DFT results

Na on Zr's site in ZrO2 (space group P42/nmc) (with the pure elements as reservoirs) was studied in rev-vdW-DF2 with HSE06 band edges (remark: not checked against measurements), where its formation energy with Fermi level in mid gap equals 6.54 eV and its most stable charge with Fermi level in mid gap equals -3 e. Within r2SCAN ΔSCF on HSE06 geometries, an O atom (bonded to 2 Ga at 1.79 to 2.01 Å and 1 Zn at 1.95 Å; 3.5 Å from the defect's centre; 1.5 Å into the amorphous In3GaZn2O8 from the interface) at an O vacancy (charge +2; 0.1 Å into the amorphous In3GaZn2O8 from the interface) in a stack of amorphous Al2O3 film on amorphous In3GaZn2O8 (remark: atoms' shifts narrowly missed their lab check; one small model of the interface; includes a wider rearrangement of the stack; atoms move off their sites) is found to have a core-level O 1s binding-energy shift (relative to the mean line inside the amorphous In3GaZn2O8 without the defect) of 0.63 eV. Within r2SCAN+rVV10, a C atom (in CH3; bonded to 3 H, and to Al of the surface) of reacted InMe3 (split into C2H6In (on O) and CH3 (on Al)) on amorphous Al2O3 bearing 7.2 OH groups per square nanometer (coverage 0.90 per nm²) (remark: one small patch, and a learned potential made the glass; the surface is metastable, as it has a lower form; other products may be lower) is found to have a shortest bond length C-H of 1.09 Å, a longest bond length C-H of 1.10 Å, a bond length C-Al (to the surface) of 1.97 Å and a height above the adsorbate-free surface's top heavy atom of 0.2 Å. An F atom (in F4Mo; bonded to Mo; one of 3 alike) of reacted MoF6 (split into F4Mo (on Mo and O) and 2 × F (on Mo)) on p(2×1)-O/Mo(110) (0.5 ML, threefold hollow) (coverage 0.89 per nm²) was studied in r2SCAN on r2SCAN+rVV10 geometries (remark: other products may be lower), where its Bader charge of F (ground state) equals -0.56 e, its Bader charge of F (with the core hole, counting its charge) equals 0.04 e, its adsorbate's gain of Bader electrons with the core hole (which overstates the charge transfer) equals 0.77 and its range of the initial-state F 1s shifts over the like atoms (highest less lowest) equals 0.52 eV. Within PBE0-D3(BJ), the gas-phase reaction Hf(MeCp)(NMe2)3 → Hf(MeCp)(NMe2)2 + NMe2 is found to have a Hf-N distance to the leaving ligand in the reactant of 2.050 Å, a total Wiberg-Mayer bond order to the leaving ligand of 0.93, a relaxed force constant of the bond that breaks of 276 N/m, a Bader charge on the leaving ligand in the reactant of -0.61 e and an electronic dissociation energy to unrelaxed fragments of 392 kJ/mol. polar orthorhombic (Pca21) Hf0.5Zr0.5O2 with Pb on 9.38% of the cation sites and compensating vacancies on 4.69% of the O sites (stress-free, one quasi-random Zr15Hf14Pb3O61 cell, single domain, axis 1 the long one and 3 along the polarization as counted from fluorite) was studied in r2SCAN (remark: not checked against measurements), where its elastic constant C11 equals 290 GPa, its elastic constant C22 equals 292 GPa, its elastic constant C33 equals 314 GPa, its elastic constant C23 equals 91 GPa, its elastic constant C13 equals 82 GPa and its elastic constant C12 equals 100 GPa. the reaction ring-C6* → chain-C6* on Ru/Si-terminated CsCl-type RuSi(110) (chain-C6: a chain of bare carbon atoms, ring-C6: a ring of bare carbon atoms) was studied in harmonic transition-state theory on rev-vdW-DF2 (remark: this method missed its lab check on barriers), where its log10 of the backward rate constant in s⁻¹ (300 °C) equals -1.1. Within PBEsol, TiPt8 (space group I4/mmm) (remark: not checked against measurements) is found to have a squared Drude plasma energy (along a) of 33.7 eV² and a squared Drude plasma energy (along c) of 38.4 eV².